Simulation summary

## C₃₂Si₃₁Ti in P4̄3m, #215
r2SCAN+rVV10 results
formation energy: -0.3 eV per atom